Simulation summary

Calculations on the (11-20) surface of Cs2TiPCl (P-6m2) (4.3 Å film) with HSE06 hybrid DFT (remark: doubtful: this k-mesh is coarse for a metal) yield an IP of 3.55 eV.
With GGA-PBEsol, we obtain for a (100) slab of T′-phase La₂CuO₄ (5.9 Å slab) a mean nearest-neighbor separation of 2.130 Å, a geometric slab thickness excluding atomic radii of 4.033 Å and a shortest interatomic distance d_min of 1.874 Å.
Calculations on Hf₂Ti₃N₅ (R3̄m) with GGA-PBEsol yield an average DOS within approximately ±0.4 eV of the Fermi level of 0.386 states/eV per atom.
Calculations on In₂AlAsSb₂ (Cm) with PET-OMat-S (machine-learned potential) yield a volume of 31.7 Å3/atom.
Calculations on the (101) surface of Ni2B (I4/mcm) (4.8 Å film) with vdW-DF-cx yield a work function Φ of 5.12 eV.
Calculations on MoGe2 (Pnma) with rev-vdW-DF2 yield an average DOS within approximately ±0.4 eV of the Fermi level of 0.140 states/eV per atom.
In the lab, Cu (Fm-3m) shows a = 3.62 Å (fcc). With GGA-PBEsol, we obtain for Cu an a of 3.568 Å.
With GGA-PBEsol, we obtain for an Al_Ge center in CaGaGe (P6₃/mmc) (1 out of 12) an a of 4.229 Å, a unit-cell parameter c of 16.90 Å, an average of the 3 shortest interatomic distances from the doping site of 2.511 Å and a lattice volume change on a per-atom basis of 0.591 %.